Ga3AlTe2SeS in P3m1 was studied in GW (G0W0@PBE), where its calculated Eg equals 1.1 eV.
A nanosheet of Si3H in P-3m1 (1 layer) was studied in r2SCAN, where its E_vac − E_CBM equals 3.7 eV.
Within WC, RuNiSi4 in P4/mmm is found to have a density of states within about 0.4 eV of the Fermi energy of 0.325 states/eV per atom.
Within SCAN, a neutral Al-site vacancy (next to 4 As) in Al2AsSb in P-4m2 (32-atom cell) is found to have a calculated largest spacing between adjacent energy levels near the Fermi level of 1.230 eV and a calculated HOMO-LUMO energy gap ΔEHL of 0.000 eV.
The (001) facet of lautite (CuAsS) in Pnma (10.9 Å film) was studied in PBE, where its work function Φ equals 4.9 eV.
Within PBE, GaIn2Sb3 in I-4m2 is found to have a cell volume per atom of 34 A^3/atom.
Within PBE+D4, the (100) facet of Cd3F2Br4 in I4/mmm (4.1 Å film) is found to have a calculated minimum vertical band gap of 1.645 eV.
Within vdW-DF-cx, the (11-20) surface of GaBN2 in P3m1 (7.2 Å film) (remark: doubtful: it includes the strain energy of another functional's geometry) is found to have a specific surface energy of 1.0 J/m².